Simulation summary

At the r2SCAN level, the Sc4SbO4(AsO4)3(100) surface in P-4m2 shows a surface formation energy of 0.67 J m-2.
According to r2SCAN, Mg2Cr3N5 in R-3m has a ρ_calc of 4.99 g/cm^3, a decomposition energy (negative if stable) of 24 meV per atom, an E_coh of 4.63 eV/atom and a D(EF) of 0.69 per eV per atom.